NiAs-type PtBi (P63/mmc), (11-20) surface, sites: 2 by RPA, on RPBE's structures → E_ads(H) from the RPA -0.30 eV, E_ads^RPA(CO) -0.74 eV, E_ads(H) − E_ads(CO) (RPA) 0.44 eV
monoclinic TlCu₆Pd₂₅S₁₄ (Cm) by r2SCAN meta-GGA → ΔEf -0.30 eV/atom
BeAl2SiO6 (P21/c) by TASK → calculated band gap 7.34 eV
hexagonal Ti₃Ta₂Ir₃O (P6₃/mcm) by GGA-PBEsol → shear modulus μ 89 GPa, Young's modulus (Y) 237 GPa
tetragonal Mo₁₃Sn₂ (I4/mmm) by r2SCAN meta-GGA → crystal density 9.69 g/cm3, E_coh 5.23 eV/atom, Fermi-level density of states 0.546 per eV per atom
monoclinic Ga₂Si₂O₇ (P2₁/c), carriers: electrons by HSE06 with spin-orbit coupling where it matters, over all directions → electron band mass 0.43 mₑ
Bi2O3 (Pa-3) by r²SCAN+rVV10 → crystal density 8.76 g/cm3, decomposition energy (negative if stable) 42 meV atom⁻¹, E_coh 4.03 eV/atom [experimental value: Bi2O3 (monoclinic, P21/c): cohesive energy = 3.573 eV per atom (0 K); Bi2O3 (α (bismite), P21/c): density = 9.371 g/cm³ (298 K, X-ray density)]
monoclinic La₃O₃(O₂)₂ (C2/m) by r2SCAN meta-GGA → net spin moment 0.00 μB/atom